Simulation summary

According to DFT (r2SCAN), an O atom (bonded to 2 In and 1 Ga; 3.16 Å from the defect) at interstitial H (charge -1; as a hydroxyl; nearest metals Zn at 2.3 Å, In at 2.5 Å, In at 2.6 Å, In at 3.0 Å and Ga at 3.5 Å) in amorphous InGaZnO4 of low density (5.53 g/cm³) (remark: not checked against measurements; a learned potential made the glass; metals trap two of the electrons, and in HSE06 such forms are almost never as stable as charge +1; includes a lasting rearrangement of the glass; without the cell's charged background, about 0.2 eV higher per unit of positive charge; with the core hole its sign may differ) has an initial-state O 1s binding energy relative to the average for oxygen in the defect-free film of -0.63 eV and an initial-state contribution to the O 1s binding energy shift, referenced to the same atom with no defect present of -0.38 eV.